Calculated properties

CH* on Ir(211), A = 1.09 nm² by optB88-vdW//rev-vdW-DF2 => mean reaction energy per adsorbate for forming the adlayer from CH$_{4}$(g) and H$_{2}$(g), at 0.9 nm⁻² 0.51 eV, mean reaction energy per adsorbate for forming the adlayer from CH$_{4}$(g) and H$_{2}$(g), at 3.7 nm⁻² 0.60 eV, mean reaction energy per adsorbate for forming the adlayer from CH$_{4}$(g) and H$_{2}$(g), at 5.5 nm⁻² 0.62 eV, mean reaction energy per adsorbate for forming the adlayer from CH$_{4}$(g) and H$_{2}$(g), at 7.3 nm⁻² 0.71 eV, mean reaction energy per adsorbate for forming the adlayer from CH$_{4}$(g) and H$_{2}$(g), at 9.1 nm⁻² 0.83 eV, mean reaction energy per adsorbate for forming the adlayer from CH$_{4}$(g) and H$_{2}$(g), at 11.0 nm⁻² 0.93 eV
adlayer of iPr-amd on Si-terminated NiSi2(111), 1.54 nm² cell, iPr-amd: N,N'-diisopropylacetamidinate by optB88-vdW//rev-vdW-DF2 (remark: not checked against measurements) => ΔE$_{f}$ per adsorbate at θ = 0.7 nm⁻² (ref. CH$_{4}$(g), NH$_{3}$(g), H$_{2}$(g)) 5.15 eV, ΔE$_{f}$ per adsorbate at θ = 1.3 nm⁻² (ref. CH$_{4}$(g), NH$_{3}$(g), H$_{2}$(g)) 5.11 eV, ΔE$_{f}$ per adsorbate at θ = 2.0 nm⁻² (ref. CH$_{4}$(g), NH$_{3}$(g), H$_{2}$(g)) 5.45 eV, ΔE$_{f}$ per adsorbate at θ = 2.6 nm⁻² (ref. CH$_{4}$(g), NH$_{3}$(g), H$_{2}$(g)) 5.70 eV
an adlayer of CH3O on Si-terminated ZrSi2(021) (axes c < a < b), 0.92 nm² cell by optB88-vdW//rev-vdW-DF2 (remark: not checked against measurements; the surface itself rearranges; lies above a mixture of thinner and denser layers in rev-vdW-DF2) => ΔE$_{f}$ per adsorbate at θ = 4.4 nm⁻² (ref. CH$_{4}$(g), H$_{2}$O(g), H$_{2}$(g)) -0.34 eV
an adlayer of (CH3)3CN on Mo(321), 1.11 nm² cell by RPBE//rev-vdW-DF2 (remark: not checked against measurements) => ΔE$_{f}$ per adsorbate at θ = 0.9 nm⁻² (ref. CH$_{4}$(g), NH$_{3}$(g), H$_{2}$(g)) 2.57 eV, ΔE$_{f}$ per adsorbate at θ = 1.8 nm⁻² (ref. CH$_{4}$(g), NH$_{3}$(g), H$_{2}$(g)) 2.60 eV, ΔE$_{f}$ per adsorbate at θ = 2.7 nm⁻² (ref. CH$_{4}$(g), NH$_{3}$(g), H$_{2}$(g)) 2.67 eV, ΔE$_{f}$ per adsorbate at θ = 3.6 nm⁻² (ref. CH$_{4}$(g), NH$_{3}$(g), H$_{2}$(g)) 3.07 eV, ΔE$_{f}$ per adsorbate at θ = 4.5 nm⁻² (ref. CH$_{4}$(g), NH$_{3}$(g), H$_{2}$(g)) 3.84 eV
adlayer of dmpd on Ru(10-15), 1.35 nm² cell, dmpd: 2,4-dimethylpentadienyl by rev-vdW-DF2 (remark: not checked against measurements) => mean reaction energy per adsorbate for forming the adlayer from CH$_{4}$(g) and H$_{2}$(g), at 0.7 nm⁻² 3.12 eV, mean reaction energy per adsorbate for forming the adlayer from CH$_{4}$(g) and H$_{2}$(g), at 1.5 nm⁻² 3.33 eV, mean reaction energy per adsorbate for forming the adlayer from CH$_{4}$(g) and H$_{2}$(g), at 2.2 nm⁻² 4.27 eV, mean reaction energy per adsorbate for forming the adlayer from CH$_{4}$(g) and H$_{2}$(g), at 3.0 nm⁻² 4.85 eV
NH* on Rh(111), A = 1.01 nm² by r2SCAN+rVV10//rev-vdW-DF2 (remark: the slab's lower magnetic state isn't used) => mean reaction energy per adsorbate for forming the adlayer from NH$_{3}$(g) and H$_{2}$(g), at 1.0 nm⁻² -0.28 eV, mean reaction energy per adsorbate for forming the adlayer from NH$_{3}$(g) and H$_{2}$(g), at 4.0 nm⁻² -0.18 eV, mean reaction energy per adsorbate for forming the adlayer from NH$_{3}$(g) and H$_{2}$(g), at 6.0 nm⁻² -0.08 eV, mean reaction energy per adsorbate for forming the adlayer from NH$_{3}$(g) and H$_{2}$(g), at 7.9 nm⁻² 0.05 eV, mean reaction energy per adsorbate for forming the adlayer from NH$_{3}$(g) and H$_{2}$(g), at 9.9 nm⁻² 0.25 eV, mean reaction energy per adsorbate for forming the adlayer from NH$_{3}$(g) and H$_{2}$(g), at 13.9 nm⁻² 0.63 eV
adlayer of CN on the Si-terminated (110) surface of Mo$_{3}$Si, A = 1.35 nm² by rev-vdW-DF2 (remark: not checked against measurements) => ΔE$_{f}$ per adsorbate at θ = 0.7 nm⁻² (ref. CH$_{4}$(g), NH$_{3}$(g), H$_{2}$(g)) 2.50 eV, ΔE$_{f}$ per adsorbate at θ = 5.9 nm⁻² (ref. CH$_{4}$(g), NH$_{3}$(g), H$_{2}$(g)) 2.41 eV
adsorbed SiH on the Si-terminated (112) surface of tetragonal WSi$_{2}$, A = 1.24 nm² by RPBE//rev-vdW-DF2 (remark: not checked against measurements; at best metastable in rev-vdW-DF2) => mean reaction energy per adsorbate for forming the adlayer from SiH$_{4}$(g) and H$_{2}$(g), at 14.5 nm⁻² 0.49 eV